Crystal & System & Method & Remark & Result \\
\hline
InGaZnO4 (amorphous, low density, 4.75 g/cm³) & O atom (neighbours Ga at 1.84 Å (which has 4 O), Zn at 1.94 Å (4 O), In at 2.14 Å (5 O)), no defects, quench #1, broadening = 1 eV, energy calibrated to expt. ZnO peak & r²SCAN with half a core hole & such values missed their lab check; a learned potential made the glass & O K-edge XAS peak position (5th of 5 peaks) 546.0 eV \\
amorphous Ga2O3 & O atom (neighbours Ga at 1.92 Å (which has 5 O), Ga at 1.96 Å (3 O), Ga at 2.03 Å (5 O), Ga at 2.10 Å (5 O); 3.53 Å from the defect) at an O vacancy (charge 0; the missing O was bonded to 3 Ga; nearest metals Ga at 1.2 Å, Ga at 1.9 Å, Ga at 2.5 Å, Ga at 3.3 Å and Ga at 3.4 Å), 1 eV broadening, energy scale calibrated to ZnO's measured peak & r²SCAN with a full core hole & such values missed their lab check; a learned potential made the glass; includes a lasting rearrangement of the glass & O K-edge XAS peak position (5th of 6 peaks) 545.3 eV; O K-edge XAS peak position (6th of 6 peaks) 547.1 eV \\